Computed values

* gallium(III) nitride, Ru_Ga center, charge -1, spin 2, about Cs symmetry, nucleus: N with 3 Ga at 1.90 Å and 1 Ru at 2.15 Å, 2.15 Å from the atom with the most spin, mean of 2 alike: HSE06 (remark: the ground state is unsure) isotropic part of the nitrogen-14 hyperfine tensor 4.83 MHz, ¹⁴N anisotropic hyperfine constant b (A∥ = a + 2b) 0.76 MHz, C_Q(¹⁴N) -0.93 MHz, asymmetry of the EFG tensor 0.31, atomic spin population (Voronoi partitioning) 0.159 electrons, spin-up minus spin-down s occupation in the atom's PAW sphere 0.007 electrons
* aluminium nitride, Pd_Al center, charge -2, spin 1/2, about Cs symmetry, nucleus: N with 4 Al at 1.89 to 1.91 Å, 3.15 Å from the atom with the most spin: r2SCAN on HSE06 geometries (remark: in a test radical the isotropic part was over 25% off the all-electron value) isotropic part of the nitrogen-14 hyperfine tensor 9.35 MHz, ¹⁴N anisotropic hyperfine constant b (A∥ = a + 2b) 1.32 MHz